* fluorite-type dysprosium dihydride (111) deposited on cubic silicon(110), lattice match 2: r²SCAN+rVV10 shortest film–substrate distance 2.79 Å, interface dipole (ID) -2.15 eV
* fcc copper(111) deposited on hexagonal lithium arsenide (0001): r²SCAN+rVV10 shortest film–substrate distance 2.32 Å, interface dipole (ID) 2.79 eV
* P63/mmc Zr(10-10) on P42/nmc ZrO2(001): r²SCAN+rVV10 shortest film–substrate distance 2.15 Å, interface dipole (ID) -0.301 eV
* rhombohedral arsenic(0001) deposited on cubic strontium fluoride (111): r²SCAN+rVV10 shortest film–substrate distance 3.13 Å, interface dipole (ID) 0.00329 eV
* cubic titanium carbide (100) deposited on cubic potassium hexachlorostannate (100): r²SCAN+rVV10 shortest film–substrate distance 2.76 Å, interface dipole (ID) 0.666 eV
* cubic niobium nitride (100) deposited on cubic gallium nitride (100): r²SCAN+rVV10 shortest film–substrate distance 1.81 Å, interface dipole (ID) -4.49 eV
* rhombohedral magnesium cyanamide (01-12) deposited on silica(101) [P41212], lattice match 2: r²SCAN+rVV10 shortest film–substrate distance 1.76 Å
* fcc copper(100) deposited on orthorhombic distrontium silicide (001): r²SCAN+rVV10 shortest film–substrate distance 2.44 Å, interface dipole (ID) 2.45 eV
* silicon carbide (111)B [F-43m] deposited on trigonal Hf2N2S(0001): r²SCAN+rVV10 shortest film–substrate distance 1.54 Å
* fcc gold(111) deposited on brownmillerite-type dicalcium aluminate (010): r²SCAN+rVV10 shortest film–substrate distance 2.18 Å, interface dipole (ID) 0.515 eV
* A15 Nb3Au(100) deposited on orthorhombic calcium titanate (010): r²SCAN+rVV10 shortest film–substrate distance 2.15 Å, interface dipole (ID) 0.0306 eV
* P63/mmc C(0001) on Cmcm SnSe(010), fit 2: r²SCAN+rVV10 shortest film–substrate distance 3.55 Å, interface dipole (ID) -0.0254 eV
* WC-type molybdenum phosphide (10-11) deposited on rhombohedral lanthanum aluminate (11-20): r²SCAN+rVV10 shortest film–substrate distance 2.06 Å, interface dipole (ID) 1.15 eV
* fcc nickel(110) deposited on hexagonal cadmium sulfide (11-20): r²SCAN+rVV10 shortest film–substrate distance 2.23 Å, interface dipole (ID) 0.0266 eV
* I-4 ZnIn2Se4(100) on F-43m InP(100): r²SCAN+rVV10 shortest film–substrate distance 2.29 Å, interface dipole (ID) 0.987 eV
* bcc niobium(111) deposited on orthorhombic lead bromide (001): r²SCAN+rVV10 shortest film–substrate distance 2.69 Å, interface dipole (ID) 0.0456 eV